DFT results

Crystal	System	Method	log10 of the Henry coefficient in mmol g⁻¹ bar⁻¹
FER zeolite (SiO2) at 2.1 bar and 261 K	pure Kr	r²SCAN-D4	1.27
AlAsO4 molecular sieve with the ATO structure at 4 bar and 330 K	pure Xe	r²SCAN-D4	0.303